{"compound": "NiNF", "space_group": "P-3m1", "method": "r²SCAN+rVV10", "energy of exfoliation [meV/Å^2]": 22.3, "E_exf [meV per atom]": 29, "IE (monolayer) [eV]": 7.95, "monolayer EA [eV]": 7.45}
{"compound": "Rb2PtS2(001) surface", "space_group": "Immm", "system": "outermost layer Rb, subsurface PtS2", "method": "r²SCAN+rVV10", "remark": "The ionisation energy lies outside the usual range, so it may be wrong", "occupied surface-state energy relative to the VBM [eV]": 0.13, "half the trace of the surface stress tensor (tensile positive) [N/m]": 0.4}
{"compound": "chalcopyrite AgInTe2", "system": "indium-site tin (Sn_In)", "method": "HSE06 hybrid DFT", "trap level Et − Ev (+1/0) [eV]": 0.87, "trap depth Ec − Et (+1/0) [eV]": 0.12}
{"compound": "La3CuGeS7", "space_group": "P63", "system": "neutral vacancy on the lanthanum sublattice (V_La), La-rich chemical potentials", "method": "r2SCAN meta-GGA", "formation energy before geometry optimization [eV]": 10.07}
{"compound": "Y2CuFeO6(10-1) surface", "space_group": "P21/c", "system": "outermost layer 2 O, subsurface O, from the bulk band edges", "method": "r²SCAN+U", "ionization potential (IP) [eV]": 5.83}
{"compound": "hexagonal BN", "system": "carbon–vacancy defect pair (C_N–V_B)", "method": "HSE06 hybrid DFT", "remark": "C_N–v_B(+1) can rearrange into a lower defect; C_N–v_B(0) can rearrange into a lower defect; C_N–v_B can rearrange into a lower defect", "metastable trap level Et − Ev (+1/0) [eV]": 2.97, "metastable trap depth Ec − Et (+1/0) [eV]": 2.58}
{"compound": "K2Pb(OH)6", "space_group": "R-3", "system": "vacancy on the oxygen sublattice (V_O), at the chemical potentials of the host's decomposition phases", "method": "r²SCAN with HSE06 band edges", "remark": "further charges may be stable", "formation energy in the +2 charge state with the Fermi level at the valence band maximum [eV]": -3.02, "formation energy in the +1 charge state with the Fermi level at the valence band maximum [eV]": -0.89, "formation energy in the 0 charge state with the Fermi level at the valence band maximum [eV]": 2.48}
{"compound": "GaN", "system": "tin–tin defect pair (Sn_Ga–Sn_Ga)", "method": "HSE06 hybrid DFT", "remark": "shallow levels aren't counted", "highest stable charge state [e]": 2, "minimum stable defect charge q [e]": 1}